Computed values

Formula, Symmetry, System, Theory, Result
RuRh4Ni5, P3m1, -, TM, density of states within about 0.2 eV of the Fermi level 1.573 states/eV per atom; spin polarisation near the Fermi level -36.11 %; largest spin moment on one atom 0.783 μB
Rh2PbAs, Pmc2_1, lattice parameters set to Rh2GeAs values, r²SCAN, density of states within about 0.2 eV of the Fermi level 0.218 states/eV per atom